| Formula | Space group | Method | Remark | Result |
|---|---|---|---|---|
| RbLiTeCl6 | No. 149 | PBEsol+D3 | doubtful: it relaxed to a cell whose proportions differ from the given one's by over 8% | direction-averaged hole mass m_h (harmonic mean) 2.322 m0; VRH shear modulus G 5.18 GPa; Young's modulus (Voigt–Reuss–Hill average) 14.06 GPa; stiffness matrix element C11 31.91 GPa; stiffness matrix element C12 21.33 GPa |
| ordered In0.2Sc0.2Al0.6N | No. 160 | optB88-vdW | - | direction-averaged hole mass m_h (harmonic mean) 0.773 m0 |
| KInCl4 | No. 88 | r2SCAN+rVV10 | doubtful | direction-averaged hole mass m_h (harmonic mean) 2.591 m0 |
| CsCP | No. 160 | DFT-PBEsol | doubtful | direction-averaged hole mass m_h (harmonic mean) 1.712 m0 |